Formula; Symmetry; System; Theory; Remark; Result
Al2 Mo1 O9 Sr3; P-3m1, no. 164; point defect V_O^{0} (next to 1 Al and 1 Mo), 45-site supercell, all Δμ = 0 relative to the elemental phases; HSE; doubtful: it includes the strain energy of another functional's geometry; E_form 4.53 eV
Cu4 Ni1; I4/mmm, no. 139; -; GGA-PBEsol; -; "elastic stiffness coefficient c33 220.6 GPa; elastic stiffness coefficient c44 103.9 GPa; VRH Poisson's ratio 0.341; polycrystalline longitudinal elastic wave velocity v_l 5.334 km s⁻¹; transverse elastic wave velocity in the polycrystal 2.623 km s⁻¹; elastic-constant Debye temperature T_D 393.3 K"
Ag1 Mn1 S4 Ti1; Imma, no. 74; point defect S_Ag^{0}, 28-site supercell, all Δμ = 0 relative to the elemental phases; GGA-PBEsol; -; E_form 0.52 eV
Na5InS4; P21/m; (100) surface, 13.4 Å film; GGA-PBEsol; -; electron affinity χ 2.45 eV
Ag1 Ba1 Mg1(100) surface; P4/nmm, no. 129; thickness t = 9.4 Å; HSE12s; -; calculated bandgap energy 0.00 eV
Ca2BiSb; R3m; (11-20) surface, 4.9 Å film; r²SCAN; -; "mean nearest-neighbour distance 3.072 angstrom; z_max − z_min of the slab's atomic positions 2.843 angstrom; smallest interatomic separation 3.047 angstrom"
Al6AsSb5; Cm; P substituting for Sb (site 4 of 5), 1 in 30; r²SCAN; -; "unit-cell parameter a 18.70 angstrom; cell length b 4.297 angstrom; c lattice constant 8.592 angstrom; average bond length at the dopant site (4 nearest neighbors) 2.436 angstrom; relative change in mean atomic volume -1.012 %"
Cr3 Ga2 Mn1; P4mm, no. 99; point defect Ge_Ga (next to 6 Cr, 4 Ga and 4 Mn), substitution level 1/8; r²SCAN+rVV10; -; density of states within about 0.4 eV of the Fermi energy 0.724 states/eV per atom